Computed values

pristine (100) surface of TiN, reaction [C5H4N]* + Ru(dmbd)(CO)3 → [C5H4N]Ru(dmbd)(CO)2* + CO (Ru(dmbd)(CO)3 = tricarbonyl(2,3-dimethylbutadiene)ruthenium) at a full inhibitor layer of pyridine (bound by pyridine → C5H4N* + ½ H2; 4.5 per nm²), 1.78 nm² cell, gas at 10 Pa
functional: transition-state theory on optB88-vdW//r²SCAN+rVV10
remark: not checked against measurements; a structure isn't fully relaxed; from a constrained structure, not a true saddle; its electronic state is in doubt; with estimated vibrations
log10 of the rate constant of the reaction from the adsorbed state in s⁻¹ (250 °C): -48.5

Dy2O3 (Ia-3), C on O's site
functional: DD-RSH-CAM
remark: a charge may not be stable
zero phonon line (hole capture at charge +3): 3.55 eV
relaxation energy (hole capture at charge +3): 1.53 eV
mean phonon energy (hole capture at charge +3): 102 meV
lower bound on the Huang Rhys factor (hole capture at charge +3): 14.9
classical barrier to nonradiative capture (hole capture at charge +3): 0.67 eV
emission peak if radiative (hole capture at charge +3): 2.02 eV

chlorinated α-Al2O3(0001), with 5.1 terminal Cl and 5.1 bridging OH per nm², etch step *AlCl + *OH + HF(g) + HF(g) → *AlCl-F + HF(g) + H2O(g) (HF turning OH into H2O, with a second HF as the proton's relay), 1.37 nm² cell
functional: rev-vdW-DF2//r²SCAN+rVV10
remark: not checked against measurements; the product is barely a minimum
reaction energy (from the separated reactants to the adsorbed products, before desorption): 0.32 eV

the gas-phase insertion SiH2Cl2 + SiF2 → SiHCl2SiHF2
functional: transition-state theory with Eckart tunneling on ωB97M-V//ωB97X-D3(BJ)
remark: this method missed its lab check on rates; may be far slower at low pressure
log10 of the rate constant in cm³ molecule⁻¹ s⁻¹ (100 °C, high-pressure limit): -31.5
log10 of the rate constant in cm³ molecule⁻¹ s⁻¹ (200 °C, high-pressure limit): -27.9
log10 of the rate constant in cm³ molecule⁻¹ s⁻¹ (300 °C, high-pressure limit): -25.5
log10 of the rate constant in cm³ molecule⁻¹ s⁻¹ (400 °C, high-pressure limit): -23.7

amorphous Zr2Al2O7, reaction Zr-O + H2O → Zr-OH + H-O of one molecule with one Zr-O bond, at one 2.18 Å bond picked for a low transition state, with the attacked Zr bonded to 6 O, and the leaving O to 3 Zr at angles of 104° and 133° to the bond, at the transition state
functional: r²SCAN+rVV10
remark: a learned potential made the glass; other bonds change too; the attacked bond doesn't fully break; a higher saddle may lie on the way
distance from the attacked Zr to the leaving O: 2.30 Å
distance from the attacked Zr to the molecule's O: 2.79 Å
distance from the molecule's O to the transferred H: 1.18 Å
distance from the leaving O to the transferred H: 1.19 Å

gas-phase dissociative electron attachment e⁻ + iPrNH2 → CH3CHNH2⁻ + CH3, parent molecule: isopropylamine
functional: r²SCAN-D4//ωB97X-D3(BJ)
remark: not checked against measurements
thermochemical threshold energy at 0 K: 3.71 eV

hydroxylated monoclinic HfO2(-111), with 2.3 terminal OH and 2.3 bridging OH per nm², reaction O-H* + HfCp2Me2 → O-Hf(C5H5)2Me* + CH4 (first ligand exchange), 1.31 nm² cell
functional: transition-state theory on HSE06-D3(BJ)//r²SCAN+rVV10
remark: r2SCAN+rVV10 missed its lab check on barriers
log10 of the rate constant of crossing the barrier in s⁻¹ (from the adsorbed state, 100 °C): 8.8
log10 of the rate constant of crossing the barrier in s⁻¹ (from the adsorbed state, 200 °C): 9.6
log10 of the rate constant of crossing the barrier in s⁻¹ (from the adsorbed state, 300 °C): 10.2
log10 of the rate constant of crossing the barrier in s⁻¹ (from the adsorbed state, 400 °C): 10.6

bare Mo(110), reaction Mo(C6H6)2 → C12H11Mo* + H* (by C-H scission) at a full inhibitor layer of butanethiol (bound by BuSH → C4H9S* + ½ H2; 5.9 per nm²), less one molecule per cell,, 1.54 nm² cell, gas at 10 Pa
functional: transition-state theory on optB88-vdW//r²SCAN+rVV10
remark: not checked against measurements; a spectator ligand has slipped on or left its metal; with estimated vibrations
Arrhenius activation energy of the reaction from the adsorbed state (250 °C): 3.05 eV
log10 of the rate constant of the reaction from the adsorbed state in s⁻¹ (250 °C): -17.7
log10 of the reverse rate constant in s⁻¹ (250 °C): 3.6

pair of neutral Cd and Lu atoms in vacuum, lowest electronic state found, the interaction energy over the bare nuclei's repulsion
functional: scalar-relativistic r²SCAN
remark: not checked against measurements
screening function (2.6 Å apart): 5.22e-06
screening function (2.8 Å apart): -1.37e-05

H2O adsorbed on Pt(111)
functional: optB88-vdW//rev-vdW-DF2
remark: the same calculation in rev-vdW-DF2 missed its lab check on binding energies
harmonic free energy of adsorption at 10 Pa (200 °C): 0.62 eV
harmonic free energy of adsorption at 10 Pa (300 °C): 0.82 eV
harmonic free energy of adsorption at 10 Pa (400 °C): 1.02 eV

gas-phase reaction ZnCl2 + HCOOH → Zn(HCOO)Cl + HCl
functional: transition-state theory with Eckart tunneling on CCSD(T)//ωB97X-D3(BJ)
remark: the same calculation in ωB97M-V missed its lab check on rates; its basis overbinds saddles with such heavy atoms, so the barrier is probably too low
log10 of the rate constant in cm³ molecule⁻¹ s⁻¹ (100 °C, high-pressure limit): -14.3
log10 of the rate constant in cm³ molecule⁻¹ s⁻¹ (200 °C, high-pressure limit): -14.1
log10 of the rate constant in cm³ molecule⁻¹ s⁻¹ (300 °C, high-pressure limit): -13.9
log10 of the rate constant in cm³ molecule⁻¹ s⁻¹ (400 °C, high-pressure limit): -13.7

free-standing (0001) film of 5 cation layers cut from layered hexagonal (P63/mmc) AlN, indexed on a 3.3 × 3.3 × 4.1 Å cell, bare
functional: r²SCAN on r²SCAN+rVV10 geometries
remark: not checked against measurements
surface energy (mean of both faces): 1.0 J/m2
energy relative to the bulk wurtzite (P63mc) phase: 446.9 meV per cation
energy of the crystal that it was cut from relative to the bulk wurtzite (P63mc) phase: 221.8 meV per cation
magnitude of the difference between its faces' vacuum levels: 0.00 eV

first transition state in the aqueous cleavage of the Si-C bond of Si(OH)3-CH2SiH3 (a cluster model of SiC or SiCO) by HF, 2 further explicit waters, etchant at 1 mol/L, dissociative path; at this point: Si-C breaks and 2 H transfers
functional: B3LYP-D4/C-PCM
Si-C distance (bond to the leaving group): 1.964 Å
magnitude of the imaginary frequency: 300 cm-1

CaGeZn (P6_3/mmc), r2SCAN structure
functional: DFT (r2SCAN)
product ρλ of resistivity and mean free path (constant mean free path, along a): 147 ×10⁻¹⁶ Ω m²
product ρλ of resistivity and mean free path (constant mean free path, along c): 141 ×10⁻¹⁶ Ω m²
product ρλ of resistivity and mean free path (constant mean free path, from the conductivity's mean over directions): 145 ×10⁻¹⁶ Ω m²

gaseous WF⁺, quintet, cation of: tungsten monofluoride
functional: ωB97X-D3(BJ)
Hirshfeld charge on the W atom: 1.09 e
Hirshfeld charge on the F atom: -0.09 e
Hirshfeld spin population on the W atom: 3.92
Hirshfeld spin population on the F atom: 0.08

one Fe atom on a free-standing pristine MoTe2 monolayer with the trigonal prismatic 1H structure
functional: r²SCAN+rVV10
remark: this method missed its lab check
binding energy (at its deepest site, against the free atom, positive if bound): 3.47 eV
energy relative to the free atom (at the transition state for passing through): -0.78 eV
energy relative to bulk Fe (at its deepest site): 1.41 eV
energy relative to bulk Fe (at the transition state for passing through): 4.11 eV

reaction ZrCl4* + H* → ZrCl3* + HCl* on Si-terminated ZrSi2(021) (axes c < a < b)
functional: rev-vdW-DF2
remark: the saddle is mainly another motion than the bond's breaking
Zr-Cl distance in the transition state (breaking bond): 2.88 Å
Cl-H distance in the transition state (forming bond): 1.37 Å
magnitude of the transition state's imaginary frequency (rigid slab): 151 cm-1
net Bader charge on the adsorbate in the transition state: -0.12 e
zero-point correction to the forward barrier: -0.05 eV

gas-phase conversion of GaF3 to Ga(SiH3)F2 via silylation by Si2H6 with release of SiH3F
functional: ωB97X-D3(BJ)
activation entropy at 298 K and 1 bar (from separated reactants, singlet path): -158.5 J/(mol K)
zero-point contribution to the activation enthalpy (from separated reactants, singlet path): 7.3 kJ/mol

LaNiGa2 (Cmmm), r2SCAN structure, axes a < c < b
functional: HSE06 + Boltzmann transport with a constant relaxation time
remark: the same calculation in r2SCAN missed its lab check on Hall coefficients for a constant mean free path; so anisotropic that a polycrystal's value can lie far from the mean
ordinary weak-field Hall coefficient at 295 K (negative if electron-like) (field along a): 1.22 ×10⁻¹⁰ m³/C
ordinary weak-field Hall coefficient at 295 K (negative if electron-like) (field along b): 0.743 ×10⁻¹⁰ m³/C
ordinary weak-field Hall coefficient at 295 K (negative if electron-like) (field along c): 3.35 ×10⁻¹⁰ m³/C
ordinary weak-field Hall coefficient at 295 K (negative if electron-like) (averaged over directions): 1.77 ×10⁻¹⁰ m³/C

GeH2Cl⁻ + Cl dissociation channel of isolated GeH2Cl2⁻
functional: ωB97M-V//ωB97X-D3(BJ)
remark: not checked against measurements
dissociation energy at 0 K: 2.72 eV

gaseous RuCp, name: (cyclopentadienyl)ruthenium
functional: ωB97M-V without VV10//ωB97X-D3(BJ)
remark: not checked against measurements
mean static electronic polarizability: 13.5 Å³

NTa (P-6m2), WC-type structure, in biaxial tension in (11-20), equal strains in the plane, free along its normal
functional: DFT (r2SCAN)
strain energy (at 12% biaxial strain): 587.1 meV/atom
strain energy (at 14% biaxial strain): 741.7 meV/atom
strain energy (at 16% biaxial strain): 865.0 meV/atom

Al(CH3CH(CH2)CH3)2Cl* → Al(CH3CH(CH2)CH3)Cl* + CH3CH(CH2)CH3* on the Al-terminated Al3Ti(110) surface
functional: harmonic transition-state theory on optB88-vdW//rev-vdW-DF2
remark: the same calculation in rev-vdW-DF2 missed its lab check on barriers; the saddle has no imaginary mode on a rigid slab
log10 of the forward rate constant in s⁻¹ (200 °C): 10.6
log10 of the forward rate constant in s⁻¹ (300 °C): 10.9
log10 of the forward rate constant in s⁻¹ (400 °C): 11.1
log10 of the backward rate constant in s⁻¹ (300 °C, per site at unit coverages): 8.4
log10 of the reaction probability per collision from the gas (300 °C): 0.0

antipolar orthorhombic Pbca Hf0.5Zr0.5O2, clamped to the polar phase's (111) plane at 0% biaxial strain, in its own lowest orientation, one quasi-random Hf16Zr16O64 cell
functional: DFT-PBEsol
remark: not checked against measurements
energy relative to the polar Pca21 film: -13.4 meV per formula unit